First-principles data

crystal  symmetry  functional  result  lab value
HgIn4Te3  P2/c, #13  r2SCAN+rVV10  mass per unit volume 7.40 g/cm^3; ΔE vs. competing phases 42 meV per atom; cohesive energy 2.65 eV/atom; electronic density of states at the Fermi level N(EF) 0.31 per eV per atom  -
2H-SiC  P63mc, #186  r2SCAN  mass per unit volume 3.22 g/cm^3; ΔE vs. competing phases -290 meV per atom; cohesive energy 6.43 eV/atom  density 3.2 g/cm³ (2H wurtzite, single crystal, X-ray density, X-ray diffraction); SiC (zinc blende, F-43m): cohesive energy 1185 kJ/mol
MgNiPd2O6  Cmmm, #65  r2SCAN+U  mass per unit volume 6.27 g/cm^3; ΔE vs. competing phases 35 meV per atom  -
YBi3Mn4O14  R32, #155  r2SCAN+U  mass per unit volume 7.45 g/cm^3  -
rock-salt ScO  -  r2SCAN  mass per unit volume 4.61 g/cm^3; ΔE vs. competing phases 98 meV per atom; cohesive energy 6.55 eV/atom; electronic density of states at the Fermi level N(EF) 0.45 per eV per atom  -
AgO  Pm-3n  r2SCAN  mass per unit volume 7.91 g/cm^3; ΔE vs. competing phases 37 meV per atom; cohesive energy 2.97 eV/atom; electronic density of states at the Fermi level N(EF) 0.66 per eV per atom  AgO (P21/c): density 7.483 g/cm³ (298 K)
CsAlTe2  C2/c  r2SCAN  mass per unit volume 4.28 g/cm^3; ΔE vs. competing phases -102 meV per atom; cohesive energy 3.23 eV/atom  -
Mn3Ta2O8  I41/a, #88  r2SCAN  mass per unit volume 7.04 g/cm^3; ΔE vs. competing phases 22 meV per atom; cohesive energy 6.30 eV/atom  -
CdGeTe2  P3m1  r2SCAN+rVV10  mass per unit volume 5.96 g/cm^3; cohesive energy 2.83 eV/atom  -
Ir2Ga3  Pbcn, #60  r2SCAN  mass per unit volume 12.68 g/cm^3; ΔE vs. competing phases 65 meV per atom; cohesive energy 4.99 eV/atom; electronic density of states at the Fermi level N(EF) 0.30 per eV per atom  -
YZnSn  P63/mmc, #194  r2SCAN  mass per unit volume 6.53 g/cm^3; ΔE vs. competing phases -63 meV per atom; cohesive energy 3.64 eV/atom; electronic density of states at the Fermi level N(EF) 0.15 per eV per atom  -
K20NaGe5O4  F-43m  r2SCAN  mass per unit volume 1.66 g/cm^3; ΔE vs. competing phases 134 meV per atom; cohesive energy 2.12 eV/atom; electronic density of states at the Fermi level N(EF) 0.26 per eV per atom  -
LiVO2  Cmc21, #36  r2SCAN+U  mass per unit volume 4.07 g/cm^3; ΔE vs. competing phases 38 meV per atom  LiVO2 (R-3m): density 4.4 g/cm³
CsRb2Ag2GaSeS3  P21/c, #14  r2SCAN+rVV10  mass per unit volume 4.07 g/cm^3; ΔE vs. competing phases 46 meV per atom; cohesive energy 3.33 eV/atom  -
pyrite-type OsSe2  -  r2SCAN  mass per unit volume 10.84 g/cm^3; ΔE vs. competing phases -108 meV per atom; cohesive energy 4.66 eV/atom  cohesive energy 4.42 eV per atom (heats of formation)
DyCuZnGa2  I4mm, #107  PBEsol  mass per unit volume 8.43 g/cm^3; electronic density of states at the Fermi level N(EF) 0.40 per eV per atom  -
NpWO6  Pc, #7  r2SCAN+U  mass per unit volume 7.17 g/cm^3; ΔE vs. competing phases 26 meV per atom  -
La4PtSe3  Cmmm, #65  r2SCAN+rVV10  mass per unit volume 7.24 g/cm^3; ΔE vs. competing phases 22 meV per atom; cohesive energy 5.86 eV/atom; electronic density of states at the Fermi level N(EF) 0.59 per eV per atom  -
AuBr  F-43m, #216  r2SCAN+rVV10  mass per unit volume 7.97 g/cm^3; ΔE vs. competing phases 346 meV per atom; cohesive energy 2.42 eV/atom; electronic density of states at the Fermi level N(EF) 0.02 per eV per atom  AuBr (phase not stated): density 7.9 g/cm³, cohesive energy 494 kJ/mol (heats of formation)
MgOs2O6  P42/mnm, #136  r2SCAN  mass per unit volume 8.55 g/cm^3; ΔE vs. competing phases -74 meV per atom; cohesive energy 5.47 eV/atom  -
Mg2Zr2WO6(BO3)2  C2  r2SCAN  mass per unit volume 5.15 g/cm^3; cohesive energy 6.62 eV/atom  -
Cu2Ta4O11  Ama2  r2SCAN  mass per unit volume 8.10 g/cm^3; ΔE vs. competing phases 61 meV per atom; cohesive energy 6.74 eV/atom  -
matlockite-type TbOCl  -  r2SCAN  mass per unit volume 6.86 g/cm^3; ΔE vs. competing phases -138 meV per atom  -
TaNb8O  Immm, #71  r2SCAN  mass per unit volume 9.24 g/cm^3; cohesive energy 6.65 eV/atom; electronic density of states at the Fermi level N(EF) 0.791 per eV per atom  -